Compound & Symmetry & System & Method & min. optical phonon freq. at Γ (imag. as negative) [1/cm] \\
\hline
In$_2$AlBAs$_4$ & Amm2 & at 4 GPa & LDA & 36.53 \\